DFT results

crystal & space group & system & method & Λ$_{median}$ of heat-carrying phonons [nm] & median speed of heat-carrying phonons [km s⁻¹] & median relaxation time of heat-carrying phonons [ps] \\
\hline
KCuF3 & P4/mbm & at 300 K & r2SCAN & 3.9 & 2.5 & 1.6 \\
HgMgSe$_{2}$ & P3m1, #156 & T/K = 300 & r²SCAN+rVV10 & 11 & 1.9 & 4.9 \\
GeO$_{3}$Zn ilmenite & - & T/K = 300 & r2SCAN & 44 & 3.7 & 10 \\
FeSb2Se4 & C2/m & at 300 K & r²SCAN+rVV10 & 9.3 & 1.6 & 5.4 \\
Cu$_{3}$SeTaTe$_{3}$ & R3m, #160 & T/K = 300 & r²SCAN+rVV10 & 86 & 1.7 & 46 \\
Ba$_{3}$MoO$_{9}$Ta$_{2}$ & P$\bar{3}$m1, #164 & T/K = 300 & r²SCAN+U & 40 & 2.8 & 14 \\
GaLaSe$_{2}$ & Cm, #8 & T/K = 300 & r²SCAN+rVV10 & 31 & 2.2 & 13 \\
B$_{2}$CS & I$\bar{4}$2d, #122 & T/K = 600 & r2SCAN & 40 & 6.9 & 5.7 \\